Calculated properties

Q: What does r2SCAN+rVV10 give for manganese at the coincidence interface joining Ir(111) to a graphene bilayer (one solute atom per 0.83 nm², matched at 13:16 surface cells, rotated by 13.9°, graphene strained by -0.5% and -0.5%) (remark: not checked against measurements; an idealized interface, with no sites tried inside the graphene)?
A: The surface segregation energy, substitutional solute in bulk Ir to the Ir fracture surface, negative if bound is -0.36 eV.